Computed values

We ran r2SCAN+rVV10 on the band of the O-H stretch of hydrogen-bonded OH bonded to Si (the lower in wavenumber of 2 such; one mode per cell) at the reacting site before the step O-H* + O-SiCl3* → (O)2SiCl2* + HCl (earlier: SiCl4 binds at O-H and loses Cl as HCl) on a-SiO2 (4.1 OH/nm²) (slab model with a cell area of 1.5 nm²) (remark: such values missed their lab check in r2SCAN+rVV10; one small patch, and a learned potential made the glass) and found that its harmonic wavenumber is 3490 cm-1 and its harmonic wavenumber with D in place of H is 2544 cm-1.

When a single Sb atom adsorbed on a suspended h-BN monolayer is calculated with HSE (remark: such sites, shapes and spins missed their lab check), the Bader charge of the Sb atom (charge -1) is -0.81 e.

We ran DFT-LDA on RP-phase Sr2HfO4 (Pbca (No. 61), (001) film strained biaxially by -2%, axes of the Ruddlesden-Popper aristotype cell, a ≤ b) (remark: not checked against measurements) and found that its lattice constant a is 3.996 Å, its lattice constant b is 3.996 Å, its lattice constant c is 12.716 Å, its volume per formula unit is 101.51 Å³ and its mean bond angle at the anions that join octahedra is 156.0 degrees.

We ran scalar-relativistic PBE0 on a free pair of neutral oxygen and copper atoms (zero of energy at infinitely separated atoms, lowest electronic state obtained) (remark: not checked against measurements) and found that its interaction energy (0.9 Å apart) is 45.05 eV, its interaction energy (1 Å apart) is 25.49 eV, its interaction energy (1.1 Å apart) is 13.46 eV, its interaction energy (1.2 Å apart) is 6.019 eV, its interaction energy (1.3 Å apart) is 1.658 eV and its interaction energy (1.4 Å apart) is -0.775 eV.